r2SCAN run on Zr9Ni9Al2Si7 [P-6m2] finished: atomic volume = 15.1 A^3/atom